Simulation summary

Experiment gives AuZn (B2, Pm-3m) at ambient pressure a = 3.14 Å. DFT-PBEsol predicts that beta′-AuZn (at 10 GPa) has a lattice constant a of 3.064 Å, a density of 15.15 g/cm³, a mean distance to the nearest neighbour of 2.653 Å, a shortest distance from Zn to its first shell of neighbours of 2.653 Å, a longest distance from Zn to its first shell of neighbours of 2.653 Å and a change in volume of -5.701 %.